Simulation summary

GLLB-SC gives Mo<sub>2</sub>S<sub>3</sub>Se (P3m1, No. 156) a hole mass (harmonic mean over directions) of 0.793 m_e.
PET-OMat-S (machine-learned potential) predicts that Hf3ZrO8 (P-4m2) (+0.8% biaxial strain in the (110) plane) has an energy relative to the unstrained cell of 1.726 meV/atom and a mean in-plane stress, positive in tension of 2.937 GPa.